Calculated properties

Task: estimate the DFT (r2SCAN) result for the (0001) surface plane of Ru3Co (P6_3/mmc, No. 194).
Answer: surface energy 2.58 J/m2

Task: estimate the r2SCAN+rVV10 result for the (011) surface plane of Hg7MoAs6P6O (P1, No. 1) (remark: perhaps lowered by a distortion).
Answer: surface energy 0.41 J/m2

Q: What does DFT (r2SCAN) give for the (11-23) surface plane of Ba3LiSbO6 (R-3c, No. 167) (remark: may be polar)?
A: The surface energy is 0.94 J/m2.

Task: estimate the r2SCAN+rVV10 result for the (110) surface of Ba2AuO3 (Immm).
Answer: surface energy 0.55 J/m2